{"formula": "Al2AsSb", "sg": "P3m1", "xc": "r2SCAN", "V/N [Å3/atom]": 26.1}
{"formula": "AgCuAl", "sg": "P3m1", "case": "external pressure of 9 GPa", "xc": "r2SCAN", "lowest zone-center optical phonon frequency (negative if imaginary) [cm^-1]": 89.32}